Calculated properties

* Ta5Rh (space group P4/mmm), +2% biaxial strain in the (001) plane, other dimensions held: SCAN+rVV10 D(E) averaged from about 0.2 eV below to about 0.2 eV above E$_F$ 0.777 states/eV per atom, E$_{strained}$ − E$_{unstrained}$ 19.44 meV/atom, average in-plane stress (tensile positive) 9.243 GPa